Simulation summary

ligand substitution in aqueous medium according to [Pb(NO3)(H2O)4]⁺ + NO3⁻ → [Pb(NO3)2(H2O)2] + 2 H2O, ligand, in any protonation state: nitrate by ωB97M-V/SMD//B3LYP-D4 with no outer waters (remark: this method missed its lab check; the method's mean absolute error on like measurements is 8.1 log units; a structure keeps a stray imaginary mode) => binding constant expressed as log10 K at 25 °C 4.8, ΔG°_rxn(25 °C) -27.5 kJ mol⁻¹
(0001) face of ruthenium with 25% of its hcp hollows filled by oxygen in a 2×2 superstructure, C atom (in C2H6N; bonded to 3 H and N; one of 2 alike) of reacted Sn(NMe2)4 (split into C6H18N3Sn (on Ru) and C2H6N (on Ru)), at a coverage of 0.99/nm² by r2SCAN+rVV10 (remark: other products may be lower) => shortest C–H bond 1.09 Å, longest C–H bond length 1.10 Å, carbon–nitrogen bond length 1.45 Å, z coordinate relative to the highest non-hydrogen atom of the slab without adsorbate 1.7 Å
YAl3N4 [Cm], Ru on Y's site, an ordered alloy by DD-RSH-CAM => zero-phonon line for hole capture in charge state 0 2.53 eV, d_FC (hole capture, initial charge state 0) 0.70 eV, mean energy of the phonons coupled to hole capture by a centre of charge 0 78 meV, Huang–Rhys factor (lower bound) for hole capture in the 0 charge state 9.0, crossing-point barrier for nonradiative multiphonon hole capture by the center in charge state 0 1.19 eV, PL peak position for radiative hole capture by the 0 charge state 1.83 eV
a-InGaZnO4 obtained at a quenching rate of 270 K ps⁻¹, O atom (bonded to 2 Ga and 2 Zn; 3.63 Å from the defect) at an O vacancy (charge 0; the missing O was bonded to 1 In and 2 Zn; nearest metals Zn at 1.7 Å, Zn at 1.7 Å, In at 2.5 Å, Ga at 3.6 Å and Zn at 3.6 Å) by LAK on r2SCAN geometries (remark: such values missed their lab check; a learned potential made the glass; the sign means little, as η is near 1) => oxygen-17 quadrupolar coupling C_Q 3.75 MHz
gas-phase dissociative ionization e⁻ + ZnMe2(NCMe) → ZnMe(NCMe)⁺ + CH3 + 2 e⁻, NCMe: acetonitrile by r2SCAN-D4//ωB97X-D3(BJ) (remark: not checked against measurements) => minimum energy thermochemically required for the reaction at 0 K 7.76 eV
near-surface diffusion of S away from the bulk in Ni/Si-terminated NiSi(111), axes b < a < c, 1.3 S atoms/nm², from its most stable site up to 2.15 Å deep to that on the surface by RPBE + harmonic transition-state theory on rescaled rev-vdW-DF2 geometries and vibrations (remark: not checked against measurements; a whole plane shifted sideways, so it may depend on the slab's size; metastable, as a structure with a displaced host atom lies over 1 eV lower; rough, as the saddle is mainly a motion of other atoms; the saddle leads to a state with a displaced host atom; almost no barrier, so only a formal rate) => base-10 logarithm of the rate constant in s⁻¹ at 200 °C 13.0, base-10 logarithm of the rate constant in s⁻¹ at 300 °C 13.0, base-10 logarithm of the rate constant in s⁻¹ at 400 °C 13.0
bare (110) face of RuAl, N atom (bonded to 2 Ru and Al of the surface) of reacted NO (split into N (on Al and Ru) and O (on Al and Ru)), at a coverage of 1.00/nm² by PBEsol ΔSCF on r2SCAN+rVV10 geometries (remark: not checked against measurements; other products may be lower) => ΔBE(N 1s) vs. N bonded to 3 H in gas-phase NH3, after adding the work function Φ of the adsorbate-free surface -3.54 eV
adsorbate-free (111) surface of CoSi2 with Si/Co/Si as its top three atomic layers, Cl atom (bonded to Al, and to Si of the surface) of intact adsorbed AlMe2Cl, at a coverage of 0.91/nm² by PBEsol ΔSCF on r2SCAN+rVV10 geometries (remark: not checked against measurements; at best metastable, as a reacted form is lower) => core-level Cl 2p3/2 binding-energy shift (relative to Cl bonded to Al in gaseous AlMe2Cl, after adding the adsorbate-free surface's work function) -1.26 eV
α-quartz SiO2(0001) surface at a geminal hydroxyl coverage of 9.7 nm⁻², Al atom (bonded to 3 Cl, and to O of the surface) of intact adsorbed AlCl3, at a coverage of 0.70/nm² by HSE06 ΔSCF on r2SCAN+rVV10 geometries (remark: its lab check passed, but had no case like this; its calibration, in a metal, may not carry over) => aluminum 2p3/2 ionisation energy referred to the adsorbate-free surface's vacuum level after calibration against a single measured line 80.81 eV
hydroxylated (0001) surface of α-Al2O3 with a bridging OH density of 15.3 nm⁻², surface O atom (bonded to H and Al, and to B of the adsorbate; donating an H bond to O; 0.6 Å above the adsorbate-free surface's top heavy atom) beside intact adsorbed BBr3, at a coverage of 0.73/nm² by r2SCAN ΔSCF on r2SCAN+rVV10 geometries (remark: its lab check passed, but had no case like this; a bond of the surface opens) => oxygen 1s ionisation energy referred to the adsorbate-free surface's vacuum level after calibration against a single measured line 536.90 eV, ΔE_B(O 1s) relative to the substrate line 2.66 eV, initial-state part of BE(O 1s) − BE(substrate O 1s) 2.31 eV, final-state contribution to the O 1s core-level shift relative to the substrate peak 0.35 eV
gaseous As(tBu), name: (tert-butyl)arsenic by ωB97M-V without VV10//ωB97X-D3(BJ) => total dipole moment 1.18 D
monoclinic HfO2, interstitial Ar (Ar_i) diffusion, path: the lowest for long-range travel within one plane, charge 0 by HSE06 (remark: not checked against measurements) => barrier height for migration 2.53 eV, migration volume (positive if pressure raises the barrier) 9.6 Å3, strain derivative of the migration barrier for biaxial strain in the (001) plane (tensile positive) -226 meV/%, strain sensitivity of the diffusion (migration) barrier, ∂E_m/∂ε, uniaxial stress along [100], tension positive -82 meV/%
gas-phase dissociative electron attachment e⁻ + Mo(C4H6)(CO)2 → Mo(CO)2⁻ + 1,3-C4H6, ligand: butadiene by r2SCAN-D4//ωB97X-D3(BJ) (remark: not checked against measurements) => minimum energy thermochemically required for the reaction at 0 K 1.62 eV
IrAl(110) (Al/Ir termination) with a cyclopentadienyl adlayer, 1.79 nm² of surface per periodic cell by r2SCAN+rVV10//rev-vdW-DF2 (remark: not checked against measurements) => E_f per adsorbate at 0.6 nm⁻² (average, referenced to CH4(g) and H2(g)) 5.29 eV, E_f per adsorbate at 1.1 nm⁻² (average, referenced to CH4(g) and H2(g)) 5.27 eV, E_f per adsorbate at 1.7 nm⁻² (average, referenced to CH4(g) and H2(g)) 5.29 eV, E_f per adsorbate at 2.2 nm⁻² (average, referenced to CH4(g) and H2(g)) 5.32 eV, E_f per adsorbate at 2.8 nm⁻² (average, referenced to CH4(g) and H2(g)) 5.41 eV, E_f per adsorbate at 3.9 nm⁻² (average, referenced to CH4(g) and H2(g)) 5.66 eV
adsorbed CH3CH2CH3 on Al-terminated θ-CuAl2(001) by optB88-vdW//rev-vdW-DF2 (remark: the same calculation in rev-vdW-DF2 missed its lab check on binding energies) => harmonic Gibbs free energy of adsorption at 10 Pa and 200 °C 0.72 eV, harmonic Gibbs free energy of adsorption at 10 Pa and 300 °C 0.93 eV, harmonic Gibbs free energy of adsorption at 10 Pa and 400 °C 1.13 eV
amorphous In-Zn-O with In:Zn = 1:3, O atom (bonded to 1 In and 3 Zn at 1.98 to 2.20 Å), defect-free, melt-quenched sample 2 by r²SCAN (remark: such values missed their lab check; a learned potential made the glass) => oxygen-17 quadrupolar coupling C_Q -4.43 MHz, EFG tensor asymmetry 0.24
Mo(111) surface reaction H* + AlF* → HF* + Al* by optB88-vdW//rev-vdW-DF2 (remark: the same calculation in rev-vdW-DF2 missed its lab check) => activation energy relative to the separately adsorbed reactants 2.14 eV
diamond cubic Si [Fd-3m], C on Si's site next to Sb on Si's site, charge 0, spin 1/2, about C3v symmetry, nucleus: C with 3 Si at 1.94 Å and 1 Sb at 2.58 Å, part of the defect and with the most spin by HSE06 => ¹³C Fermi contact term a 180 MHz, anisotropic ¹³C HFC A_aniso (A∥ = A_iso + 2A_aniso) 26.0 MHz, spin density integrated over the atom's Voronoi cell 0.311 electrons, local s-channel spin population (PAW-sphere projection) 0.029 electrons, p contribution to the site's PAW-sphere spin magnetisation 0.154 electrons
amorphous In-Ga-Zn oxide (In:Ga:Zn = 1:4:1), O atom (bonded to 2 Ga and 1 Zn at 1.88 to 1.91 Å), defect-free, quenched sample 2 by HSE06 on r2SCAN geometries (remark: such values missed their lab check; a learned potential made the glass) => oxygen-17 quadrupolar coupling C_Q 6.30 MHz
Si4O5N2 in the amorphous state, one HCl molecule, most stable site in a single supercell, center 2.81 Å from the nearest unperturbed host atom, shortest guest–host distance d(H–O) = 1.69 Å by rev-vdW-DF2 on r2SCAN+rVV10 geometries (remark: not checked against measurements; a learned potential made the glass; for the intact gas, which may also react with the glass) => solution energy (relative to the free gas, negative if bound) -0.13 eV
amorphous 3:1:1 indium-gallium-zinc oxide, O atom (neighbours In at 2.04 Å (which has 5 O), In at 2.08 Å (5 O), In at 2.11 Å (5 O); 2.85 Å from the defect) at an O vacancy holding one H (charge -1; as H on metal; the missing O was bonded to 2 In and 1 Zn; nearest metals In at 1.6 Å, In at 2.1 Å, In at 2.2 Å, Zn at 2.6 Å and Zn at 3.1 Å) by HSE06 on r2SCAN geometries (remark: such values missed their lab check; a learned potential made the glass; it may ionize in a larger cell; metals trap two of the electrons, and in HSE06 such forms are almost never as stable as charge +1) => oxygen-17 quadrupolar coupling C_Q 5.26 MHz, EFG tensor asymmetry 0.56
cluster of 5 Ir atoms on a WS2 monolayer, adsorption only, no surface reaction by r2SCAN+rVV10 (remark: this method missed its lab check) => energy of the heaped or upright form less the flat-lying form -1.34 eV
an isolated pair of neutral Pd and La atoms, lowest electronic state found, relative to the separate atoms by scalar-relativistic PBE0 (remark: not checked against measurements) => two-body interaction energy at 0.8 Å separation 687.0 eV, two-body interaction energy at 0.9 Å separation 426.4 eV, two-body interaction energy at 1 Å separation 261.3 eV, two-body interaction energy at 1.1 Å separation 159.6 eV, two-body interaction energy at 1.2 Å separation 97.70 eV, two-body interaction energy at 1.3 Å separation 59.75 eV
Ir(111), with a quarter layer of O in fcc hollows (2×2), surface Ir atom (bonded to H and 12 Ir; 3.5 Å below the adsorbate-free surface's top heavy atom) beside reacted Ta(NMe2)5 (split into C10H28N5Ta (on Ir and O) and 2 × H (on Ir)), coverage 0.98 per nm² by r2SCAN+rVV10 (remark: other products may be lower) => iridium–hydrogen bond length 1.81 Å, shortest Ir–Ir bond length 2.62 Å, longest Ir-Ir bond distance 3.10 Å
anatase TiO2 [I41/amd], Fe_Ti center, under the most favourable growth conditions for the dopant, Δμ_Fe = -2.59 eV and Δμ_Ti = -7.8 eV relative to the elemental phases by r2SCAN with HSE06 band edges (remark: not checked against measurements) => E_f(q = +1, E_F = E_VBM) -0.15 eV, E_f(q = 0, E_F = E_VBM) 1.33 eV, E_f(q = -1, E_F = E_VBM) 2.88 eV, midgap formation energy 1.06 eV
amorphous In-Zn-O with In:Zn = 1:1, Zn atom (bonded to 4 O at 1.92 to 1.98 Å), defect-free, melt-quenched sample 2 by LAK on r2SCAN geometries (remark: such values missed their lab check; a learned potential made the glass) => zinc-67 quadrupolar coupling C_Q 18.9 MHz
Zr5Te4 [I4/m], DFT-r2SCAN optimised crystal structure by r2SCAN + spin-orbit coupling + Boltzmann transport with a constant mean free path (remark: the same calculation in r2SCAN missed its lab check) => Hall carrier density at 295 K from the absolute value of the average Hall coefficient 3.86 ×10²² cm⁻³, Hall mobility μ_H at 295 K per nanometer of mean free path 0.622 cm²/Vs
bixbyite Dy2O3, La_Dy center, substitutional 8a site bonded to 6 O, mean bond length at the site 2.28 Å, atoms exchanged with the pure elemental phases by rev-vdW-DF2 with HSE06 band edges (remark: the guest's 4f shell is frozen; not checked against measurements) => midgap formation energy 0.56 eV, q minimizing the formation energy E_f(q) at E_F = E_g/2 above the VBM 0.00 e
tetragonal (P42/nmc) ZrO2 with Y on 6.25% of the cation sites and compensating vacancies on 1.56% of the O sites, with the dopants filling adjacent cation planes in turn, normal to the polar phase's c axis, stress-free, Zr30Y2O63 cell by LDA (remark: the same calculation in r2SCAN+rVV10 missed its lab check) => energy relative to the polar orthorhombic Pca2_1 phase -21.0 meV per formula unit
MoSi2 [I4/mmm], C11b phase, under uniaxial tensile stress along [110] by RPBE (remark: past the first instability in r2SCAN) => σ_true at 12.5% tensile strain 31.6 GPa, σ_true at 15% tensile strain 34.2 GPa, σ_true at 17.5% tensile strain 35.8 GPa, σ_true at 20% tensile strain 36.7 GPa, σ_true at 22.5% tensile strain 36.8 GPa, σ_true at 25% tensile strain 36.4 GPa
gas-phase reaction W(NtBu)2(NMe2)2 + SiH4 → W(NtBu)2H(NMe2) + SiH3(NMe2) by PBE0-D3(BJ) (remark: not checked against measurements) => heat of reaction at 298 K (ΔH, negative if exothermic) 23.9 kJ mol⁻¹, entropy of reaction at 298 K and 1 bar 34 J/(mol K)
Ir + PH3 dissociation channel of the isolated Ir(PH3) molecule by PBE0-D3(BJ)//ωB97X-D3(BJ) (remark: not checked against measurements; includes a large, rough spin-orbit shift) => bond dissociation energy at 0 K 2.10 eV